First-principles data

Crystal; Case; Theory; Remark; Result
gaseous SiMe2Br2; name: dibromodimethylsilane; ωB97M-V//ωB97X-D3(BJ); -; "Br 4p share of the orbital emptied by vertical ionization 99 %; root-mean-square radius of the orbital emptied by vertical ionization 2.2 Å"
gaseous HfCl3Br; name: bromotrichlorohafnium; ωB97M-V//ωB97X-D3(BJ); -; "Br 4p share of the orbital emptied by vertical ionization 79 %; Cl 3p share of the orbital emptied by vertical ionization 18 %; root-mean-square radius of the orbital emptied by vertical ionization 1.9 Å"
gaseous Si2Br6; name: hexabromodisilane; ωB97M-V//ωB97X-D3(BJ); -; "Br 4p share of the orbital emptied by vertical ionization 74 %; Si 3p share of the orbital emptied by vertical ionization 16 %; Si 3s share of the orbital emptied by vertical ionization 6 %; share of the orbital emptied by vertical ionization that lies outside the free atoms' occupied shells 5 %; root-mean-square radius of the orbital emptied by vertical ionization 2.6 Å"
gaseous BBr3(thf); name: tribromo(tetrahydrofuran)boron; ωB97M-V//ωB97X-D3(BJ); -; "Br 4p share of the orbital emptied by vertical ionization 100 %; root-mean-square radius of the orbital emptied by vertical ionization 2.3 Å"
gaseous POBr; name: bromooxophosphorus; ωB97M-V//ωB97X-D3(BJ); -; "Br 4p share of the orbital emptied by vertical ionization 36 %; O 2p share of the orbital emptied by vertical ionization 33 %; P 3s share of the orbital emptied by vertical ionization 14 %; P 3p share of the orbital emptied by vertical ionization 13 %; root-mean-square radius of the orbital emptied by vertical ionization 1.8 Å"
gaseous InBr3(CO); name: tribromo(carbonyl)indium; ωB97M-V//ωB97X-D3(BJ); -; "Br 4p share of the orbital emptied by vertical ionization 99 %; root-mean-square radius of the orbital emptied by vertical ionization 1.9 Å"
gaseous CoOBr2; name: dibromooxocobalt; ωB97M-V//ωB97X-D3(BJ); spin-contaminated; "Br 4p share of the orbital emptied by vertical ionization 97 %; root-mean-square radius of the orbital emptied by vertical ionization 2.4 Å"
gaseous MgClBr; name: bromochloromagnesium; ωB97M-V//ωB97X-D3(BJ); -; "Br 4p share of the orbital emptied by vertical ionization 97 %; root-mean-square radius of the orbital emptied by vertical ionization 1.4 Å"
gaseous GaBr3(SMe2); name: tribromo(dimethyl sulfide)gallium; ωB97M-V//ωB97X-D3(BJ); -; "Br 4p share of the orbital emptied by vertical ionization 98 %; root-mean-square radius of the orbital emptied by vertical ionization 2.3 Å"
gaseous CrBr2; name: chromium dibromide; ωB97M-V//ωB97X-D3(BJ); spin-contaminated; "Br 4p share of the orbital emptied by vertical ionization 55 %; Cr 3d share of the orbital emptied by vertical ionization 43 %; root-mean-square radius of the orbital emptied by vertical ionization 1.9 Å"
gaseous ZnMeBr; name: bromo(methyl)zinc; ωB97M-V//ωB97X-D3(BJ); -; "Br 4p share of the orbital emptied by vertical ionization 98 %; root-mean-square radius of the orbital emptied by vertical ionization 1.3 Å"
gaseous ReBr2; name: rhenium dibromide; ωB97M-V//ωB97X-D3(BJ); -; "Br 4p share of the orbital emptied by vertical ionization 56 %; Re 5d share of the orbital emptied by vertical ionization 43 %; root-mean-square radius of the orbital emptied by vertical ionization 2.2 Å"
gaseous BrF3; name: bromine trifluoride; ωB97M-V//ωB97X-D3(BJ); -; "Br 4p share of the orbital emptied by vertical ionization 56 %; F 2p share of the orbital emptied by vertical ionization 43 %; root-mean-square radius of the orbital emptied by vertical ionization 1.5 Å"
gaseous SiFBr3; name: tribromofluorosilane; ωB97M-V//ωB97X-D3(BJ); -; "Br 4p share of the orbital emptied by vertical ionization 100 %; root-mean-square radius of the orbital emptied by vertical ionization 2.4 Å"
gaseous NHBr2; name: dibromoamine; ωB97M-V//ωB97X-D3(BJ); -; "Br 4p share of the orbital emptied by vertical ionization 59 %; N 2p share of the orbital emptied by vertical ionization 35 %; N 2s share of the orbital emptied by vertical ionization 5 %; root-mean-square radius of the orbital emptied by vertical ionization 1.8 Å"
gaseous IrOBr3; name: tribromooxoiridium; ωB97M-V//ωB97X-D3(BJ); -; "Br 4p share of the orbital emptied by vertical ionization 50 %; Ir 5d share of the orbital emptied by vertical ionization 40 %; O 2p share of the orbital emptied by vertical ionization 10 %; root-mean-square radius of the orbital emptied by vertical ionization 2.0 Å"